DFT results

[r2SCAN ΔSCF on r2SCAN+rVV10 geometries] α-cristobalite SiO2(101) slab with single (Q3) silanols at a coverage of 4.9 nm⁻², surface O atom (bonded to H and Si, and to Al of the adsorbate; 0.1 Å below the adsorbate-free surface's top heavy atom) beside the adsorbed product of the step O-AlEt2* → O-AlHEt* + CH2=CH2 (earlier: AlEt3 monomer binds at O-H and loses Et as C2H6), θ = 0.61 nm⁻² (remark: its lab check passed, but had no case like this; the product may have lower forms): BE(O 1s) relative to E_vac of the surface prior to adsorption (single-line experimental calibration) = 539.98 eV, O 1s relative binding energy (substrate line set to zero) = 2.01 eV, initial-state contribution to the substrate-referenced oxygen 1s binding-energy shift = 1.68 eV, final-state term of ΔE_B(O 1s) relative to the substrate peak = 0.33 eV
[HSE06 ΔSCF on r2SCAN+rVV10 geometries] hydroxylated m-HfO2(-111) termination (per nm²: 2.3 terminal OH, 2.3 μ-OH, 2.3 H2O), O atom (bonded to C, and to Hf of the surface) of intact adsorbed HCOOH, θ = 0.76 nm⁻² (remark: its lab check passed, but had no case like this; at best metastable, as a reacted form is lower): BE(O 1s) relative to E_vac of the surface prior to adsorption (single-line experimental calibration) = 537.38 eV, O 1s relative binding energy (substrate line set to zero) = 2.66 eV